First-principles data

Calculations on Tl3MnCl5 (I4/mcm) with HSE yield a net magnetization of 0.56 μB/atom.
Calculations on PrKS2 (R-3m) (under biaxial strain of +1.6% in the (0001) plane, other dimensions fixed) with GGA-PBEsol yield a net magnetization of 0.50 μB/atom.
Calculations on Co5NiGe3 (P63/mcm) (at 6 gigapascals) with MS-B86bl yield a net magnetization of 0.26 μB/atom.
Calculations on Pd3Ni3V2 (Fmmm) (at the lattice parameters of V2Pd3Au3) with optB88-vdW yield a net magnetization of 0.32 μB/atom.
With GGA-PBEsol, we obtain for CuFeBa2O4 (C2/m) (at 4.5 gigapascals) a net magnetization of 0.00 μB/atom.
Calculations on PtSn2VSe8 (P3m1) (-1.6% axial strain in the [0001] direction) with HSEsol yield a net magnetization of 0.09 μB/atom.
With WC, we obtain for CeFe3B2 (P6/mmm) a net magnetization of 0.00 μB/atom.
With HSE12s, we obtain for L10 FeNi (P4/mmm) (shear strain of +4.5% between the [001] and [110] directions) a net magnetization of 2.00 μB/atom. Measurements on unstrained Fe0.5Ni0.5 (alloy, Fm-3m) find a saturation moment per atom of 1.56 μB (single crystal, 300 K, disordered, volume magnetization).